Calculated properties

PbCdF6 (space group No. 148), +3% biaxial strain in the (0001) plane
functional: HSE
remark: doubtful: it relaxed to a cell whose proportions differ from the given one's by over 8%
V/N: 18.5 Å³/atom

TaLu2KO6 (space group No. 12)
functional: GGA-PBEsol
ε_∞ (isotropic average): 4.111
mean long-wavelength refractive index: 2.027

CuAuCa4 (space group No. 97)
functional: r²SCAN
lowest zone-centre optic mode frequency (negative when imaginary): -41.35 cm^-1

Ir5Pt (space group Cmmm), -1% biaxial strain in the (001) plane
functional: r2SCAN+SOC
electronic density of states near the Fermi level (within about 0.2 eV): 0.949 states/eV per atom

ZnCdMgTe3 (space group No. 160)
functional: LMBJ
harmonic average of the effective mass of holes over crystal directions: 0.411 m₀

VMg3O4 (space group No. 65)
functional: GGA-PBEsol
remark: not the ground state
V/N: 9.5 Å³/atom

Al2In2SnO8 (space group C2/m)
functional: SevenNet-l3i5 (machine-learned potential)
V/N: 13.2 Å³/atom

Zn6TiO8 (space group Fm-3m)
functional: GGA-PBEsol
V/N: 10.3 Å³/atom

Hf4CN3 (space group No. 139)
functional: GGA-PBEsol
lowest zone-centre optic mode frequency (negative when imaginary): 115.9 cm^-1
phonon resistivity ρ_ph perpendicular to c at T = 300 K: 10.48 μΩ cm
ρ_ph(300 K) along c: 18.70 μΩ cm
λ_e-ph: 0.537
electronic mean free path at T = 300 K: 8.061 nm

HfTiPb2O6 (space group No. 99)
functional: HSE
calculated lowest direct bandgap: 3.423 eV

PtRh2Sc (space group No. 123)
functional: BEEF-vdW
C13: 140.1 GPa
C33: 260.1 GPa
C44: 122.6 GPa
Hill-averaged Poisson ratio: 0.278
polycrystalline longitudinal sound velocity: 5.087 km s⁻¹
aggregate shear-wave velocity V_S: 2.820 km s⁻¹

Pb2SrBaO6 (space group No. 44)
functional: r²SCAN
remark: doubtful
harmonic average of the effective mass of holes over crystal directions: 0.880 m₀